With r2SCAN + T-matrix and Boltzmann transport, we obtain for Re_C in 3C-SiC (No. 216) (q = +1, spin moment 2 μB, Re relaxed off-site, without phonon-carrier scattering) (remark: this method missed its lab check on dopants that give free carriers; the defect's scattering is probably a little low; leaves out scattering by the defect's spin or reorientation) a κph (T = 300 K, n_def = 1 × 10¹⁷ cm⁻³) of 498 W/m·K, a κph (T = 300 K, n_def = 1 × 10¹⁸ cm⁻³) of 462 W/m·K, a lattice thermal conductivity κl (300 K, 1e19 defects/cm³) of 335 W/m·K and a phononic thermal conductivity at 300 K with 1 × 10²⁰ defects per cubic centimeter of 135 W/m·K. Calculations on Cr on Ga's site in β-Ga2O3 (C2/m) (octahedral Ga site, charge +1, 2 unpaired electrons, no free-carrier scattering, 1e20 defects/cm³, averaged over directions) with HSE06 (partly with r2SCAN force constants) + T-matrix and Boltzmann transport (remark: the same calculation in r2SCAN missed its lab check on dopants that give free carriers; the defect's scattering is probably a little low; leaves out scattering by the defect's spin or reorientation; the change in the bonds probably reaches beyond the atoms calculated) yield a κph at 300 K for a 20 nm phonon-boundary scattering length of 5.16 W/m·K, a κph at 300 K for a 100 nm phonon-boundary scattering length of 7.91 W/m·K and a κph at 300 K for a 1000 nm phonon-boundary scattering length of 11.6 W/m·K. Calculations on vanadium replacing In in GaInZnO4 (No. 160) (ordered model, q = +1, 1 unpaired electron(s), no phonon–free-carrier scattering, direction-averaged) with r2SCAN + T-matrix and Boltzmann transport (remark: this method missed its lab check on dopants that give free carriers; the defect's scattering is probably a little low; leaves out scattering by the defect's spin or reorientation; the change in the bonds probably reaches beyond the atoms calculated; the real, disordered material conducts heat much less well) yield a κph (T = 300 K, n_def = 1 × 10¹⁷ cm⁻³) of 24.0 W/m·K, a κph (T = 300 K, n_def = 1 × 10¹⁸ cm⁻³) of 23.9 W/m·K, a lattice thermal conductivity κl (300 K, 1e19 defects/cm³) of 23.4 W/m·K, a phononic thermal conductivity at 300 K with 1 × 10²⁰ defects per cubic centimeter of 20.1 W/m·K and a phonon thermal conductivity at 300 K and a defect density of 1 × 10²¹ cm⁻³ of 12.4 W/m·K. Calculations on Sb_Se in zinc-blende ZnSe (No. 216) (1E20 defects/cc, defect charge -1, free-carrier scattering off) with PBEsol (partly with r2SCAN force constants) + T-matrix and Boltzmann transport (remark: the same calculation in r2SCAN missed its lab check on dopants that give free carriers; the defect's scattering is probably a little low; the change in the bonds probably reaches beyond the atoms calculated) yield a κL (300 K, defect IFC perturbation only) of 16.6 W/m·K. With HSE06 (partly with r2SCAN force constants) + T-matrix and Boltzmann transport, we obtain for W_Ga in wurtzite GaN (q = +1, S = 2/2, without phonon–carrier scattering, orientational average) (remark: the same calculation in r2SCAN missed its lab check on dopants that give free carriers; the defect's scattering is probably a little low; leaves out scattering by the defect's spin or reorientation; from a small supercell, whose images affect the defect strongly) a κph (T = 300 K, n_def = 1 × 10¹⁷ cm⁻³) of 237 W/m·K, a κph (T = 300 K, n_def = 1 × 10¹⁸ cm⁻³) of 228 W/m·K, a lattice thermal conductivity κl (300 K, 1e19 defects/cm³) of 186 W/m·K, a phononic thermal conductivity at 300 K with 1 × 10²⁰ defects per cubic centimeter of 96.1 W/m·K and a phonon thermal conductivity at 300 K and a defect density of 1 × 10²¹ cm⁻³ of 31.4 W/m·K.